At the PBE+SOC level, ordered TiSi0.5Ge0.5 [Pmmm, No. 47] (+1% biaxial strain parallel to (001), zero out-of-plane strain) shows a calculated band gap of 0.00 eV.
According to SevenNet-0 (machine-learned potential), the calcium magnesium germanide CaMgGe [F-43m, No. 216] (-2% equibiaxial strain in (111)) has a volume of 25.6 Å³ per atom.